Computed values

compound & space group & theory & result \\
\hline
monoclinic Y2O2(SeO3) & P21/m & r2SCAN+rVV10 & energy above competing phases 13 meV/atom \\
orthorhombic Nb3NiSi3 & Immm & r2SCAN & energy above competing phases 35 meV/atom; states at Fermi level 0.19 per eV per atom \\
monoclinic TaNb4Te3S & Cm & r2SCAN+rVV10 & energy above competing phases 74 meV/atom \\
monoclinic TlSbF8 & P21 & r2SCAN+rVV10 & energy above competing phases 35 meV/atom \\
tetragonal Mg10Pd9Au2 & I4/mmm & r2SCAN & energy above competing phases 11 meV/atom; states at Fermi level 0.29 per eV per atom \\